{"formula": "gaseous NbO(NH2)⁺", "case": "doublet, cation of: amidooxoniobium", "xc": "ωB97X-D3(BJ)", "niobium–oxygen distance [Å]": 1.648, "niobium–nitrogen distance [Å]": 1.915, "N-Nb-O bond angle [°]": 105}
{"formula": "the product complex of the gas-phase ligand exchange Nb(CH3O)5 + Si2H6 → NbH(CH3O)4 + CH3OSiH2SiH3", "case": "singlet", "xc": "ωB97X-D3(BJ)", "distance between the Nb and O atoms whose bond is broken in the reaction [Å]": 2.27, "Mayer bond order of the Nb–O bond broken in the reaction": 0.24, "distance between the Si and H atoms whose bond is broken in the reaction [Å]": 4.12, "Mayer bond order of the Si–H bond broken in the reaction": 0.00, "Nb-H bond distance (bond that forms during the reaction) [Å]": 1.76, "Mayer bond index of the Nb-H bond that the reaction creates": 0.94}
{"formula": "gaseous NbOF⁻", "case": "quartet, anion of: fluorooxoniobium", "xc": "ωB97X-D3(BJ)", "remark": "a ground state's spin is unsure", "niobium–oxygen distance [Å]": 1.738, "niobium–fluorine distance [Å]": 1.996, "F-Nb-O bond angle [°]": 134}
{"formula": "gaseous NbO2⁺", "case": "singlet, cation of: niobium dioxide", "xc": "ωB97X-D3(BJ)", "Nb–O distance (center to ligand) [Å]": 1.659, "θ(O–Nb–O) [°]": 104}